DFT results

formula; case; method; remark; result
Pca2_1 HfO2 (100) slab in vacuum (6 cation layers); spontaneous polarization along c, 1×2 cell, bare surfaces, co-doped with 1 Al (on Hf) and 1 F (on O) per 51 Å², dopants in the outermost cation plane; PBEsol on r2SCAN+rVV10 geometries; not checked against measurements; "solution energy per aluminum atom, corundum and HF in, monoclinic HfO2 and H2O out -1.494 eV per Al; vacuum-level offset of the doped film minus that of the undoped film (dopant-side face relative to the opposite face) 0.70 eV"
Pca2_1 ZrO2 (111) slab in vacuum (6 cation layers); polar along c, 1×2 in-plane supercell, 2 ion pairs adsorbed (OH⁻ on the positive side, H⁺ on the negative side), 2 substitutional aluminum on zirconium sites and 1 oxygen vacancy per 92 Å² supercell, dopants in the cation plane nearest the positive polar surface; one-shot HSE06 on r2SCAN+rVV10 orbitals and geometries; "not checked against measurements; includes a lasting rearrangement of the host"; solution energy E_sol with respect to α-alumina and monoclinic ZrO2 0.203 eV per Al